Calculated properties

Task: estimate the RPBE result for diffusion of the pair of substitutional Al and a vacancy on Si sites along the coincidence interface of tetragonal WSi2(110) with Ti-terminated TiN(111) (matched at 4:9 surface cells, rotated by 0.2°, TiN strained by 1.2% and 0.4%) (remark: the same calculation in r2SCAN missed its lab check; an idealized interface).
Answer: defect segregation energy with respect to bulk WSi2 (negative = bound) -0.36 eV